Q: What does r2SCAN meta-GGA give for hexagonal Zn3PtNi2Zr3 [#189]?
A: The colour CIELAB (L*) is 81, the colour CIELAB (a*) is -3, the colour CIELAB (b*) is 3 and the colour CIELAB (C*) is 5.

Q: What does r2SCAN meta-GGA give for Mg3Ni4In2 [P-3m1]?
A: The colour CIELAB (L*) is 70, the colour CIELAB (a*) is 5, the colour CIELAB (b*) is -2 and the colour CIELAB (C*) is 5.